DFT (r2SCAN) gives an O atom (bonded to 3 In; 2.86 Å from the defect) at an O vacancy holding one H (charge -1; as H on metal; the missing O was bonded to 3 In; nearest metals In at 2.1 Å, In at 2.2 Å, In at 2.4 Å, Ga at 2.9 Å and In at 3.5 Å) in amorphous In-Ga-Zn-O (In:Ga:Zn = 10:1:1) (remark: such values missed their lab check; a learned potential made the glass; it may ionize in a larger cell; metals trap two of the electrons, and in HSE06 such forms are almost never as stable as charge +1; includes a lasting rearrangement of the glass) a ¹⁷O NMR quadrupolar coupling parameter C_Q of 5.94 MHz and an EFG asymmetry parameter η of 0.27.
HSE06 on r²SCAN geometries gives an O atom (bonded to 2 In, 1 Ga and 1 Zn at 2.02 to 2.22 Å) in amorphous In-Ga-Zn-O (In:Ga:Zn = 2:1:1) (defect-free quenched configuration #4) (remark: such values missed their lab check; a learned potential made the glass) a ¹⁷O NMR quadrupolar coupling parameter C_Q of -1.39 MHz.
HSE06 on r²SCAN geometries predicts that an O atom (bonded to 1 Ga and 2 Zn; 2.54 Å from the defect) at an O vacancy holding one H (charge -1; as H on metal; the missing O was bonded to 1 Ga and 2 Zn; nearest metals Zn at 1.8 Å, Zn at 2.5 Å, Ga at 2.7 Å, Zn at 3.4 Å and Ga at 3.8 Å) in low-density a-InGaZnO$_4$ (ρ = 5.53 g/cm³) (remark: such values missed their lab check; a learned potential made the glass; metals trap two of the electrons, and in HSE06 such forms are almost never as stable as charge +1) has a ¹⁷O NMR quadrupolar coupling parameter C_Q of 4.55 MHz.
LAK on r²SCAN geometries predicts that an O atom (bonded to 2 In and 2 Zn; 3.57 Å from the defect) at interstitial H (charge -1; as H on metal; nearest metals In at 1.9 Å, Ga at 2.0 Å, Ga at 2.1 Å, Ga at 2.8 Å and Zn at 3.4 Å) in amorphous In-Ga-Zn-O (In:Ga:Zn = 4:2:3) (remark: such values missed their lab check; a learned potential made the glass; usually not the lowest form at this charge) has a ¹⁷O NMR quadrupolar coupling parameter C_Q of 2.90 MHz.